Formula & System & Method & Remark & Result \\
\hline
low-density amorphous InGaZnO₄ (5.24 g/cm³) & In atom (bonded to 5 O; to 4 O without the defect; 3.87 Å from the defect) at interstitial H (charge -1; as a hydroxyl; nearest metals Zn at 2.5 Å, In at 2.5 Å, In at 2.6 Å, Zn at 2.6 Å and In at 3.6 Å) & LAK on r2SCAN geometries & such values missed their lab check, which had only other elements; a learned potential made the glass; metals trap two of the electrons, and in HSE06 such forms are almost never as stable as charge +1; includes a lasting rearrangement of the glass & ¹¹⁵In nuclear quadrupole coupling constant (C_Q) -174 MHz \\
monoclinic (P21/c) Hf0.5Zr0.5O2 with Sc on 6.25% of the cation sites and F on 3.12% of the anion sites & stress-free, one quasi-random Hf15Zr15Sc2O62F2 cell & r2SCAN & not checked against measurements & calculated band gap (counting any defect levels) 4.3 eV \\